## Ag2Au2Mg2ScZr (P-4m2, #115), Hf-on-Zr substitution (Hf_Zr), on 1 of 4 sublattice sites
r2SCAN results
lattice parameter along the a axis: 4.729 Å
unit cell dimension c: 6.654 Å
⟨d_NN⟩ (dopant site, 8-fold coordination): 2.851 Å
volume change per atom: -0.277 %

## AlInSe3 (Cmc2_1, #36)
r2SCAN+D3(BJ) results
lattice parameter along the a axis: 3.925 Å
b: 20.28 Å
unit cell dimension c: 6.432 Å
density ρ: 4.913 g/cm³
average distance from each atom to its closest neighbor: 2.444 Å
average nearest-neighbor distance around In (CN = 6): 2.755 Å

## Cu3In3Ni4 (P-3m1, #164), Au-on-Cu substitution (Au_Cu) (6-fold site), on 1 of 9 sublattice sites
r2SCAN results
lattice parameter along the a axis: 4.169 Å
unit cell dimension c: 10.05 Å
⟨d_NN⟩ (dopant site, 6-fold coordination): 2.583 Å
volume change per atom: 1.093 %

## Pt4NiCu11 (Fmmm)
r2SCAN results
lattice parameter along the a axis: 7.365 Å
b: 7.366 Å
unit cell dimension c: 14.67 Å